Simulation summary

formula  symmetry  theory  remark  highest-frequency Γ mode without LO–TO splitting [1/cm]
PbSnZnS3  I4mm  PET-OMAD-S (machine-learned potential)  without LO-TO splitting  322